Q: What does PBE+U give for O8 Pb1 V4 [C2/m, No. 12]?
A: The maximum atom-resolved spin moment is 1.860 μB.

Task: estimate the GW (G0W0 from PBE) result for Al1 As1 P1 Tl1 [R3m, No. 160].
Answer: computed minimum direct energy gap 0.659 eV

Task: estimate the DFT (PBE) result for ordered Hf0.5Zr0.5N [P4/mmm, No. 123].
Answer: C13 114.1 GPa, C33 566.1 GPa, C44 117.0 GPa, Poisson's ratio νH in the Hill approximation 0.255, longitudinal wave velocity of the polycrystalline aggregate 6.683 km/s and shear sound speed (polycrystalline) 3.834 km/s

Q: What does PBE+D3(BJ) give for Pt3 S1 Se7 Ti1 [P3m1, No. 156] (+2.4% biaxial strain in the (11-20) plane)?
A: The cell volume per atom is 20.9 Å3/atom.

Q: What does WC give for N6 Nb5 V1 [P-6m2, No. 187] (+1% biaxial strain in the (11-20) plane)?
A: The computed energy gap is 0.00 eV.

Task: estimate the revPBE result for Ag1 Hf1 Ti1 [I4mm, No. 107] (+1% biaxial strain in the (100) plane).
Answer: electronic DOS in a window of about ±0.2 eV centered on the Fermi energy 0.509 states/eV per atom and Fermi velocity averaged over the Fermi surface 3.986 10⁵ m/s

Q: What does DFT (PBE) give for Al1 Ga1 N2 O8 [C2, No. 5] (-0.8% biaxial strain in the (001) plane)?
A: The E_strain is 0.557 meV atom⁻¹ and the mean in-plane stress (negative in compression) is -0.632 GPa.

Q: What does DFT (PBEsol) give for PdRuCo4Pt2 [P2/m]?
A: The cell volume per atom is 12.7 Å3/atom.

Task: estimate the DFT-LDA result for Ge2 Si3 Sn1 [P3m1, No. 156] (+1% biaxial strain in the (0001) plane).
Answer: cell volume per atom 22.7 Å3/atom

Task: estimate the DFT (PBEsol) result for Sc3In2Al3N8 [C2/m] (remark: doubtful: the differences between the cells may be largely numerical noise or rounding).
Answer: electron effective mass 0.53 m_e

Q: What does DFT (PBEsol) give for Mg1 O3 Zr1 [I4/mcm, No. 140] (remark: doubtful)?
A: The harmonic mean of the directional hole effective masses is 0.819 m_e.

Task: estimate the DFT (PBE) result for MnGa2S4 [I-4] (spins ferromagnetic).
Answer: maximum atom-resolved spin moment 4.269 μB

Q: What does SevenNet-l3i5 (machine-learned potential) give for Mn1 Pt1 Si1 [F-43m, No. 216]?
A: The wavenumber of the lowest-lying optical phonon at the Brillouin zone centre (negative if imaginary) is 135.0 cm^-1.

Q: What does MACE-MPA-0 (machine-learned potential) give for Eu1 O2 S1 Sn1 [P4/mmm, No. 123]?
A: The Voigt–Reuss–Hill shear modulus is 52.06 GPa, the Young's modulus (Voigt–Reuss–Hill average) is 131.3 GPa, the C11 is 234.2 GPa, the C12 is 96.43 GPa, the C13 is 39.13 GPa and the C33 is 102.3 GPa.

Task: estimate the rSCAN result for Al3 Co1 [P4/mmm, No. 123] (remark: doubtful: it includes the strain energy of another functional's geometry).
Answer: formation energy -0.18 eV atom⁻¹
When Al3 Co1 (phase not stated) is measured, the formation enthalpy is -36.4 kcal/mol (298 K).

Q: What does revPBE give for Cd1 N2 Ti1 [R-3m, No. 166]?
A: The harmonic mean of the directional hole effective masses is 0.326 m_e.